Computed values

r2SCAN+rVV10 gives bis(acetylacetonato)dioxomolybdenum adsorbed on Si(100)-(2×1), with one H on each dimer atom (2.36 nm² cell) a shortest distance from the molecule's O to the surface's Si of 3.19 Å.
r2SCAN+rVV10 gives RuO4 adsorbed on clean CoSi2(111) terminated by a Si-Co-Si trilayer (surface cell area 1.10 nm²) a shortest distance from the molecule's O to the surface's Si of 1.67 Å, a shortest distance from the molecule's O to the surface's Co of 2.15 Å, an elongation of the molecule's most stretched Ru-O bond on adsorption of 18 % and a net Bader charge of the adsorbed molecule of -2.90 e.